According to RPBE//r²SCAN+rVV10, the ligand transfer F* + In(CH3)3 → CH3* + InF(CH3)2, which hands CH3 to a top Al atom (originally bonded to 2 O and 2 F) on fluorine-passivated α-Al₂O₃(0001) with 10.2 fluorine atoms per nm² (surface area of 1.37 nm² per cell) (remark: not checked against measurements; the starting site has a lower form) has an adsorption energy before reaction (negative if bound) of -0.28 eV, a reaction energy (from the separated reactants to the separated products) of 0.33 eV, a reaction energy (from the separated reactants to the adsorbed products, before desorption) of -0.43 eV and a desorption energy of the gaseous product of 0.76 eV.